Formula & Case & Theory & Remark & Result \\
\hline
a-In–Ga–Zn–O with cation ratio In:Ga:Zn = 3:1:1 & O atom (neighbours Ga at 2.04 Å (which has 5 O), In at 2.14 Å (5 O), Zn at 2.18 Å (4 O), In at 2.29 Å (6 O); 2.96 Å from the defect) at an O vacancy (charge +2; the missing O was bonded to 4 In; nearest metals In at 2.2 Å, In at 2.6 Å, In at 2.7 Å, In at 3.1 Å and In at 3.6 Å) & r²SCAN ΔSCF & not checked against measurements; a learned potential made the glass; without the cell's charged background, about 0.2 eV higher per unit of positive charge & E$_B$(O 1s) − ⟨E$_B$(O 1s, defect-free film)⟩ 0.43 eV \\
a-InZnO (In:Zn = 5:1) & hydroxyl's O at interstitial H (charge -1; with two electrons trapped on metals) & r²SCAN ΔSCF & a learned potential made the glass; without the cell's charged background, about 0.2 eV higher per unit of positive charge; most sites may ionize in a larger cell; some sites aren't minima in HSE06; most sites include a lasting rearrangement of the glass; most sites are probably less stable than at charge +1 & O 1s BE shift vs. the defect-free film's O mean (average of 29 sites) 1.13 eV; O 1s core-level binding energy shift relative to the O average in the defect-free film (minimum over 29 sites) 0.27 eV; O 1s chemical shift with respect to the average O 1s binding energy in the defect-free film, highest of 29 sites 2.01 eV; O 1s core-level binding energy shift relative to the O average in the defect-free film, averaged over the 7 sites bonded to 2 In and 1 Zn 1.11 eV; O 1s core-level shift (CLS) averaged over the 12 sites with 3 In as bonded neighbours and referenced to the mean O binding energy in the defect-free film 1.36 eV; O 1s core-level binding energy shift relative to the O average in the defect-free film, averaged over the 4 sites bonded to 1 In and 1 Zn 0.98 eV \\
amorphous InGa$_3$Zn$_2$O$_8$ with an amorphous Al$_2$O$_3$ overlayer & O atom (bonded to 1 H at 0.97 Å, 1 Ga at 1.95 Å and 2 Zn at 2.02 to 2.10 Å; bonded to the added H; 2.4 Å into the amorphous InGa3Zn2O8 from the interface) at W on Ga's site with added H (charge +4; 2.5 Å into the amorphous InGa3Zn2O8 from the interface) in a stack & PBEsol ΔSCF on HSE06 geometries & atoms' shifts narrowly missed their lab check; one small model of the interface; includes a wider rearrangement of the stack; an unsure alignment; a lower structure may be missing & ΔBE(O 1s) vs. the interior mean of defect-free amorphous InGa$_3$Zn$_2$O$_8$ 2.67 eV; initial-state contribution to the O 1s core-level shift relative to the mean line position inside defect-free amorphous InGa$_3$Zn$_2$O$_8$ 2.03 eV; core-hole screening part of the oxygen 1s XPS peak shift from the mean position inside the defect-free amorphous InGa$_3$Zn$_2$O$_8$ layer 0.64 eV \\
amorphous In-Ga oxide (In:Ga = 1:2) & O atom (of a hydroxyl; neighbours Ga at 1.89 Å (which has 5 O), Ga at 1.94 Å (4 O); H at 0.984 Å; 0.98 Å from the defect) at an O vacancy holding two H (charge +2; as one H on metal and a hydroxyl; the missing O was bonded to 3 Ga; nearest metals Ga at 2.0 Å, Ga at 2.1 Å, Ga at 2.3 Å, Ga at 2.8 Å and Ga at 3.1 Å) & LAK ΔSCF on r²SCAN geometries & a learned potential made the glass; without the cell's charged background, about 0.2 eV higher per unit of positive charge & E$_B$(O 1s) − ⟨E$_B$(O 1s, defect-free film)⟩ 1.61 eV \\
orthorhombic Hf$_{0.5}$Zr$_{0.5}$O$_2$ capacitor with TiN(111) electrodes and an excess of 5.6 oxygen atoms per nm² & O atom (bonded to 2 Ti at 2.02 Å and 2 Zr at 2.08 to 2.80 Å; 2.3 Å from the defect's centre; 1.4 Å outside the electrode's outer plane that the polarization points away from) at interstitial F (2.1 Å into the orthorhombic Hf0.5Zr0.5O2 from the electrode's outer plane that the polarization points away from) in a stack & PBEsol ΔSCF on r²SCAN geometries & atoms' shifts narrowly missed their lab check; one small model of the interface; the oxide has a head-to-head domain wall & O 1s core-level shift relative to the same atom in the defect-free structure -0.66 eV; initial-state component of the O 1s CLS vs. the same atom in the defect-free cell -0.60 eV; final-state contribution to the O 1s core-level shift relative to the same atom without the defect -0.06 eV \\
4H-SiC & scandium at the silicon position complexed with oxygen at the carbon position, 4H polytype, charge +1, on the C site with 4 Si at 1.88 to 1.90 Å and the Si site with 4 C at 1.88 to 1.89 Å, atom: O with 3 Si at 1.92 to 1.93 Å and 1 Sc at 2.12 Å, part of the defect & r²SCAN ΔSCF & such values missed their lab check & O 1s core-level shift with respect to O_C in the +2 charge state -0.41 eV; initial-state contribution to the O 1s core-level shift relative to substitutional O on the C site in charge state +2 -0.75 eV; final-state relaxation contribution to the O 1s BE shift (reference: O on the C sublattice at charge +2) 0.34 eV \\
amorphous In$_3$GaZn$_2$O$_8$ with an amorphous HfO$_2$ overlayer & O atom (bonded to 2 Zn at 1.97 to 2.04 Å, 1 Hf at 2.09 Å and 1 In at 2.17 Å; 2.1 Å from the defect's centre; 1.2 Å into the amorphous In3GaZn2O8 from the interface) at an O vacancy with added NH (charge +6; 0.7 Å into the amorphous In3GaZn2O8 from the interface) in a stack & HSE06 ΔSCF & atoms' shifts narrowly missed their lab check; one small model of the interface; includes a wider rearrangement of the stack; atoms move off their sites; the passivant doesn't stay bonded at the defect; a lower structure may be missing & O 1s core-level shift relative to the same atom in the defect-free structure 0.93 eV \\
amorphous InGaZn$_4$O$_7$ with an amorphous Al$_2$O$_3$ overlayer & O atom (bonded to 2 Al at 1.78 to 1.92 Å and 2 Zn at 2.02 to 2.15 Å; 2.7 Å from the defect's centre; 0.2 Å into the amorphous Al2O3 from the interface) at an O vacancy with added F (charge +1; 2.1 Å into the amorphous Al2O3 from the interface) in a stack & PBEsol ΔSCF on HSE06 geometries & atoms' shifts narrowly missed their lab check; one small model of the interface & O 1s core-level shift relative to the same atom in the defect-free structure 0.49 eV; initial-state component of the O 1s CLS vs. the same atom in the defect-free cell 0.47 eV; final-state contribution to the O 1s core-level shift relative to the same atom without the defect 0.02 eV \\